First-principles data

Compound  Symmetry  Case  Theory  Remark  Result
hexagonal RhPtCu6  P-6m2  -  PET-OMat-S (machine-learned potential)  -  frequency of the lowest Γ-point optical mode (negative values denote imaginary frequencies) 82.95 cm⁻¹
monoclinic ordered Zr0.5Ti0.5O2  P2/c  -  PET-OMat-S (machine-learned potential)  -  frequency of the lowest Γ-point optical mode (negative values denote imaginary frequencies) 109.7 cm⁻¹
Pd3In2CuSn2  Pmm2  -  MACE-MPA-0 (machine-learned potential)  doubtful: it relaxed to a cell whose proportions differ from the given one's by over 8%  frequency of the lowest Γ-point optical mode (negative values denote imaginary frequencies) 26.01 cm⁻¹
monoclinic ordered AlSe0.25S0.75  Pm  -  GGA-PBEsol  -  frequency of the lowest Γ-point optical mode (negative values denote imaginary frequencies) 65.34 cm⁻¹
orthorhombic VTi3Si4  Pmmm  -  PET-OMat-S (machine-learned potential)  -  frequency of the lowest Γ-point optical mode (negative values denote imaginary frequencies) -49.89 cm⁻¹
hexagonal CaCuP  P6_3/mmc  +1.5% uniaxial strain along [0001]  PET-OMAD-S (machine-learned potential)  -  frequency of the lowest Γ-point optical mode (negative values denote imaginary frequencies) 97.14 cm⁻¹
tetragonal HfTiCN  P4/mmm  on the lattice of HfZrCN  GGA-PBEsol  -  frequency of the lowest Γ-point optical mode (negative values denote imaginary frequencies) 188.9 cm⁻¹
trigonal ordered Mg0.5Zn0.5O  P3m1  +3.6% biaxial strain in the (0001) plane, other dimensions held  GGA-PBE  -  frequency of the lowest Γ-point optical mode (negative values denote imaginary frequencies) 135.1 cm⁻¹; mean clamped-ion dielectric constant 3.928; static refractive index n(0) averaged over directions 1.982
cubic ordered Al0.75Ga0.25P  P-43m  +1.5% uniaxial strain along [001]  GGA-PBEsol  -  frequency of the lowest Γ-point optical mode (negative values denote imaginary frequencies) 113.3 cm⁻¹; mean clamped-ion dielectric constant 8.911; static refractive index n(0) averaged over directions 2.985
trigonal ordered Hg0.5Cd0.5Se  P3m1  on the lattice of HgMgSe2  r²SCAN  -  frequency of the lowest Γ-point optical mode (negative values denote imaginary frequencies) 17.98 cm⁻¹
In3GaSe4  Cm  +3.6% uniaxial strain along [010]  PET-OMat-S+D3(BJ) (machine-learned potential)  -  frequency of the lowest Γ-point optical mode (negative values denote imaginary frequencies) 38.77 cm⁻¹
trigonal ZrTi2N3  P-3m1  at 2.5 GPa  PET-OMat-S (machine-learned potential)  -  frequency of the lowest Γ-point optical mode (negative values denote imaginary frequencies) 148.2 cm⁻¹